Calculated properties

Calculations on the (S_C–S_C) defect complex in diamond (carbon) (global-minimum configuration found for each charge state) with DD-r2SCAN yield a trap level Et − Ev (2+/+) of 2.76 eV, a pressure coefficient of the energy separation from the VBM up to the (+2/+1) level of -14 meV/GPa and a pressure derivative of the (+2/+1) level depth below the conduction-band minimum of 19 meV/GPa.
With G₀W₀@r2SCAN + r2SCAN relaxation energies, we obtain for Ag on Y's site in YAl3N4 [Cm] (an ordered alloy) (remark: less sure for a partly filled d or f shell; the host's gap may be too narrow; not converged with the cell's size; not checked against measurements) a trap level Et − Ev (-/2-) of 2.27 eV.
Calculations on a Ni_i center in ζ-niobium(V) oxide with hybrid DFT (HSE06) (remark: a lower state may be missing; less sure for a partly filled d or f shell; a charge may not be stable; the host's gap is unsure; this method missed its lab check) yield a trap level Et − Ev (+/0) of 4.05 eV and a donor ionization energy (+/0) of 0.03 eV.
Calculations on interstitial Cl in ZrO2 [Pca21] with DD-RSH-CAM (remark: a lower state may be missing; the guest may have taken a host atom's site; a charge may not be stable; this method missed its lab check) yield a trap level Et − Ev (-/2-) of 5.52 eV and a trap depth Ec − Et (-/2-) of 0.96 eV.
With r2SCAN+rVV10, we obtain for NH3-for-Se substitution in a suspended 2H-WSe2 monolayer (remark: such values missed their lab check) a trap level Et − Ev (2+/+) of 0.00 eV, a trap depth Ec − Et (2+/+) of 1.70 eV and an ε(+2/+1) vs. vacuum of -5.34 eV.
With DD-r2SCAN, we obtain for the (V_Al–Hf_Al) defect complex in α-aluminum oxide (global-minimum configuration found for each charge state) (remark: not checked against measurements) a trap level Et − Ev (-/2-) of 2.70 eV, a pressure coefficient of the energy separation from the VBM up to the (-1/-2) level of 4 meV/GPa and a pressure derivative of the (-1/-2) level depth below the conduction-band minimum of 46 meV/GPa.
With r2SCAN+rVV10 on r2SCAN geometries, we obtain for an extra Co atom in amorphous As2Se3 (mean over cells' lowest sites) (remark: not checked against measurements; a learned potential made the glass; the guest binds to a flaw of the glass in some cells; charge or spin leaves the guest in some cells; inside a band) a trap level Et − Ev (3+/2+) of -0.21 eV.
With G₀W₀@r2SCAN + r2SCAN relaxation energies, we obtain for an Au_i center in wurtzite beryllia (remark: a lower state may be missing; spin-orbit coupling matters here, and is left out; less sure for a partly filled d or f shell; the carriers may be the host's own; an unsure finite-size correction; the host's gap may be too narrow; not converged with the cell's size; not checked against measurements) a trap level Et − Ev (3+/2+) of 1.42 eV and a trap level Et − Ev (2+/+) of 2.32 eV.
Calculations on a Mg_i center in cubic cadmium telluride with DD-RSH-CAM + a hydrogenic model with r2SCAN's band mass (remark: a lower state may be missing; spin-orbit coupling matters here, and is left out; this method missed its lab check) yield a trap level Et − Ev (2+/+) of 1.91 eV, a trap depth Ec − Et (2+/+) of 0.05 eV, a trap level Et − Ev (+/0) of 1.95 eV and a donor ionization energy (+/0) of 0.01 eV.
Calculations on interstitial Zr inside the layer in free-standing monolayer ZrNCl (β) with rev-vdW-DF2 (remark: such values missed their lab check) yield a trap level Et − Ev (2+/+) of 0.94 eV, a trap depth Ec − Et (2+/+) of 0.97 eV and an ε(+2/+1) vs. vacuum of -5.94 eV.
Calculations on a Si_Hf center in ferroelectric orthorhombic hafnia (M_tot = 1 μ_B at q = +1, M_tot = 0 μ_B at q = 0) with DD-r2SCAN yield a trap level Et − Ev (+/0) of 1.41 eV and a donor ionization energy (+/0) of 5.46 eV.
With DD-RSH-CAM, we obtain for interstitial Ru in alpha-SnO [P4/nmm] (remark: an unsure finite-size correction; a lower state may be missing; less sure for a partly filled d or f shell; a charge may not be stable; the host's gap may be too wide; this method missed its lab check) a trap level Et − Ev (2+/+) of 0.34 eV and a trap level Et − Ev (+/0) of 0.53 eV.
Calculations on the (Hf_Si–C_Si) defect complex in β-silicon nitride (global-minimum configuration found for each charge state) with DD-r2SCAN (remark: its two charges lie on unlike sites or axes; not checked against measurements) yield a trap level Et − Ev (+/0) of 1.28 eV, a pressure coefficient of the energy separation from the VBM up to the (+1/0) level of -11 meV/GPa and a pressure derivative of the (+1/0) level depth below the conduction-band minimum of 26 meV/GPa.
With DD-RSH-CAM, we obtain for a Re_Sc center in bixbyite scandia (site 8a, first coordination shell 6 × O, average site–O distance 2.12 Å) (remark: spin-orbit coupling matters here, and is left out; less sure for a partly filled d or f shell; the host's gap may be too wide) a trap level Et − Ev (+/0) of 5.31 eV, a donor ionization energy (+/0) of 1.97 eV, an acceptor ionization energy (0/-) of 6.23 eV, a trap depth Ec − Et (0/-) of 1.05 eV, a trap level Et − Ev (-/2-) of 6.50 eV and a trap depth Ec − Et (-/2-) of 0.77 eV.
With DD-r2SCAN, we obtain for the (C_N–C_N) defect complex in w-aluminum nitride (global-minimum configuration found for each charge state) (remark: not checked against measurements) an acceptor ionization energy (0/-) of 2.22 eV, a pressure coefficient of the energy separation from the VBM up to the (0/-1) level of 15 meV/GPa and a pressure derivative of the (0/-1) level depth below the conduction-band minimum of 29 meV/GPa.
Calculations on the (Mn_Ga–Ca_Ga) defect complex in wurtzite gallium(III) nitride (M_tot = 2 μ_B at q = +1, M_tot = 3 μ_B at q = 0) with HISS (remark: this method missed its lab check) yield a trap level Et − Ev (+/0) of 0.84 eV and a donor ionization energy (+/0) of 3.21 eV.
With r2SCAN with HSE06 band edges, we obtain for a Rh_Ca center in fluorite calcium fluoride (remark: less sure for a partly filled d or f shell; a charge may not be stable; the host's gap may be too narrow) a trap level Et − Ev (-/2-) of 8.19 eV and a trap depth Ec − Et (-/2-) of 1.26 eV.
Calculations on vanadium replacing Ti in tetragonal perovskite PTO with DD-RSH-CAM (remark: less sure for a partly filled d or f shell; this method missed its lab check) yield a trap level Et − Ev (+/0) of 0.71 eV, a donor ionization energy (+/0) of 3.15 eV, an acceptor ionization energy (0/-) of 2.16 eV and a trap depth Ec − Et (0/-) of 1.70 eV.
Calculations on a F_As center in ordered AlSb0.75As0.25 [P-43m, no. 215] (ordered alloy) with hybrid DFT (HSE06) (remark: a charge may not be stable; spin-orbit coupling matters here, and is left out) yield a trap level Et − Ev (0/2-) of 1.20 eV and a trap depth Ec − Et (0/2-) of 0.22 eV.
Calculations on an Au_i center in normal spinel magnesium aluminum oxide with r2SCAN with HSE06 band edges (remark: a lower state may be missing; spin-orbit coupling matters here, and is left out; less sure for a partly filled d or f shell; the host's gap may be too narrow) yield a trap level Et − Ev (2+/+) of 1.76 eV, a trap depth Ec − Et (2+/+) of 5.42 eV, a trap level Et − Ev (+/-) of 5.47 eV and a trap depth Ec − Et (+/-) of 1.71 eV.
With DFT (r2SCAN), we obtain for Mn on Mg's site in MgO [Fm-3m] (net spin 4 μB at charge +1 and 5 μB at charge 0) (remark: this method missed its lab check) a trap level Et − Ev (+/0) of 2.23 eV and a donor ionization energy (+/0) of 3.46 eV.
Calculations on a Be_Zr center in ordered Hf0.5Zr0.5O2 [P21, no. 4] (ordered alloy) with hybrid DFT (HSE06) (remark: the host's gap may be too narrow) yield a trap level Et − Ev (3+/2+) of 0.93 eV, a trap depth Ec − Et (3+/2+) of 4.81 eV, a trap level Et − Ev (2+/2-) of 1.31 eV and a trap depth Ec − Et (2+/2-) of 4.43 eV.
With hybrid DFT (HSE06), we obtain for a C_i center in PZO [Pbam, no. 55] (remark: a lower state may be missing; the host's gap is unsure; this method missed its lab check) a trap level Et − Ev (4+/2-) of 2.58 eV and a trap depth Ec − Et (4+/2-) of 1.35 eV.
With r2SCAN with HSE06 band edges, we obtain for a Re_Ga center in ordered Ga0.75Al0.25P [P-43m, no. 215] (ordered alloy) (remark: spin-orbit coupling matters here, and is left out; less sure for a partly filled d or f shell; a charge may not be stable) a trap level Et − Ev (2+/+) of 0.12 eV and a trap depth Ec − Et (2+/+) of 2.17 eV.
With DD-RSH-CAM, we obtain for a Mn_In center in ordered In0.5Al0.5P [P-4m2, no. 115] (remark: less sure for a partly filled d or f shell; this method missed its lab check) an acceptor ionization energy (0/-) of 0.42 eV and a trap depth Ec − Et (0/-) of 1.96 eV.
With HISS, we obtain for an Os_Ti center in tetragonal STO [I4/mcm, no. 140] (M_tot = 0 μ_B at q = +4, M_tot = 1 μ_B at q = +3) (remark: an unsure charge correction; depends on the cell's size; may include a distortion of the host itself; this method missed its lab check) a trap level Et − Ev (4+/3+) of 0.77 eV and a trap depth Ec − Et (4+/3+) of 3.29 eV.
With DD-r2SCAN, we obtain for the (V_Zn–S_O) defect complex in B4 zinc(II) oxide (global-minimum configuration found for each charge state) (remark: not checked against measurements) a trap level Et − Ev (+/0) of 1.44 eV, a pressure coefficient of the energy separation from the VBM up to the (+1/0) level of -25 meV/GPa and a pressure derivative of the (+1/0) level depth below the conduction-band minimum of 40 meV/GPa.
With G₀W₀@r2SCAN + r2SCAN+rVV10 relaxation energies, we obtain for a Sb_Se center in ordered Mg0.5Zn0.5Se [P-4m2, no. 115] (ordered alloy) (remark: a charge may not be stable; the host's gap may be too narrow; not converged with the cell's size; not checked against measurements) a trap level Et − Ev (2+/+) of 0.44 eV.
With DD-r2SCAN, we obtain for the (H_i–S_O) defect complex in β-gallium(III) oxide [C2/m, no. 12] (oxygen site having 3 gallium neighbours, mean distance 1.91 Å, excess of spin-up over spin-down worth 1 μB at charge +2 and 0 μB at charge +1) (remark: one charge is never the lowest (negative U); the pair isn't bound at some charges) a trap level Et − Ev (2+/+) of 1.42 eV and a trap depth Ec − Et (2+/+) of 4.12 eV.
Calculations on Y on C's site in Si2CN4 [Aea2] with DD-RSH-CAM (remark: this method missed its lab check) yield a trap level Et − Ev (3+/+) of 2.30 eV, a trap depth Ec − Et (3+/+) of 5.15 eV, a trap level Et − Ev (+/0) of 2.99 eV, a donor ionization energy (+/0) of 4.47 eV, an acceptor ionization energy (0/-) of 3.72 eV and a trap depth Ec − Et (0/-) of 3.74 eV.
Calculations on an extra Nb atom in hydrogenated amorphous silicon nitride (SiN:H) with 20% H (mean over cells' lowest sites) with r2SCAN+rVV10 on r2SCAN geometries (remark: not checked against measurements; the glass is a bond-switching model; the guest binds to a flaw of the glass in some cells; inside a band) yield a trap level Et − Ev (4+/3+) of -0.29 eV.
Calculations on Si replacing one Sn atom in isolated 1L puckered SnS with hybrid DFT (HSE06) (remark: the defect holds the carrier little better than the perfect sheet does; the same atoms are lower as another defect; one charge is never the lowest in HSE06 (negative U); an unsure charge correction; such values missed their lab check) yield a trap level Et − Ev (-/2-) of 2.22 eV, a trap depth Ec − Et (-/2-) of 0.02 eV and an ε(-1/-2) vs. vacuum of -3.00 eV.